AgLi4Ge (Cmcm) | r2SCAN | colour CIELAB (L*) 77 | colour CIELAB (a*) 2 | colour CIELAB (b*) 6 | colour CIELAB (C*) 6
CuPtNi2 (I-4m2) | r2SCAN | colour CIELAB (L*) 85 | colour CIELAB (a*) 0.00 | colour CIELAB (b*) 4 | colour CIELAB (C*) 4
Y8Ge3Te5 (R-3m) | r2SCAN+rVV10 | colour CIELAB (L*) 65 | colour CIELAB (a*) 2 | colour CIELAB (b*) 4 | colour CIELAB (C*) 5
HfZrFeIr (F-43m) | r2SCAN | colour CIELAB (L*) 75 | colour CIELAB (a*) 1 | colour CIELAB (b*) -2 | colour CIELAB (C*) 2
Al3In2RhSc3 (P-62m) | r2SCAN | colour CIELAB (L*) 76 | colour CIELAB (a*) 2 | colour CIELAB (b*) 5 | colour CIELAB (C*) 5
Ga5Ag5Ba2 (Amm2) | r2SCAN | colour CIELAB (L*) 81 | colour CIELAB (a*) 2 | colour CIELAB (b*) 1 | colour CIELAB (C*) 3
chi-phase Re24Sc5 | r2SCAN | colour CIELAB (L*) 81 | colour CIELAB (a*) -1 | colour CIELAB (b*) 1 | colour CIELAB (C*) 1
Ru5VNb6 (Cmmm) | r2SCAN | colour CIELAB (L*) 82 | colour CIELAB (a*) 1 | colour CIELAB (b*) 1 | colour CIELAB (C*) 1